## Ag_3 on clean rutile TiO2(110), adsorbed without reacting with the surface
rev-vdW-DF2 results
remark: the same calculation in r2SCAN+rVV10 missed its lab check; depends on the slab's thickness
energy change on going from the flat-lying to the heaped or upright form: -0.18 eV

## a 6-atom Ni cluster on Ir(111), unreacted with the surface
r2SCAN+rVV10 results
remark: this method missed its lab check
energy change on going from the flat-lying to the heaped or upright form: 1.03 eV

## 6-atom magnesium nucleus on the clean InP(110) surface, adsorbed without reacting with the surface
rev-vdW-DF2 results
remark: the same calculation in r2SCAN+rVV10 missed its lab check; a larger cell may hold a lower, longer shape; the flat form isn't level
energy change on going from the flat-lying to the heaped or upright form: 0.53 eV

## a 6-atom Pt cluster on monolayer MoSe2, unreacted with the surface
HSE06+D3(BJ)//r2SCAN+rVV10 results
remark: the same calculation in r2SCAN+rVV10 missed its lab check; the program warned about an electronic state
energy change on going from the flat-lying to the heaped or upright form: -1.08 eV